First-principles data

Compound  Symmetry  System  Theory  Result  measured
TiSOCl₆  P-1  -  rev-vdW-DF2  calculated smallest direct gap 2.394 eV  -
Hg₃Zn₂S₅  I-4m2  uniaxial [001] strain of -0.5%  HSE06  calculated smallest direct gap 1.285 eV; energy relative to the unstrained cell 0.076 meV/atom; uniaxial stress, positive in tension -0.194 GPa  -
lanthanum bromide  R-3  -  HSE06+D3  calculated smallest direct gap 5.462 eV; hole mass (harmonic mean over directions) 1.587 m_e; shear modulus (Hill average) 2.57 GPa; Young's modulus (Hill average) 6.93 GPa; elastic constant C11 17.11 GPa; elastic constant C12 13.01 GPa  LaBr3 (P63/m): band gap 5.3 eV
AlGaS₂  Cm  -  HSE06+D3  calculated smallest direct gap 2.915 eV; hole mass (harmonic mean over directions) 0.652 m_e  -
RbRhS2  R-3m  -  DSH  calculated smallest direct gap 2.718 eV  -
stannite-type Cu₂HgSiTe₄  -  -  HSE06  calculated smallest direct gap 0.872 eV  -
indium selenide bromide  P6₃mc  -  r²SCAN+D4  calculated smallest direct gap 2.136 eV  -
CsRb2Ag3BiSb  R3m  -  r²SCAN  calculated smallest direct gap 1.564 eV  -